PBE+D3(BJ) gives Se2S7 (space group P1) (remark: doubtful: the cell and its end members may not have kept one structure) a ΔE_mix vs. P3121 Se and P3121 S of 18.29 meV/atom.
PBE0 predicts that monoclinic Se2S (space group C2) (remark: doubtful: it includes the strain energy of another functional's geometry) has a ΔE_mix vs. P3121 Se and P3121 S of 35.42 meV/atom.
PET-OMAD-S (machine-learned potential) predicts that SeS5 (space group C2) (remark: doubtful: it includes the strain energy of another functional's geometry) has a ΔE_mix vs. P3121 Se and P3121 S of 14.24 meV/atom.
LDA gives monoclinic selenium disulfide (space group C2) (remark: doubtful: it includes the strain energy of another functional's geometry) a ΔE_mix vs. P3121 Se and P3121 S of 20.73 meV/atom.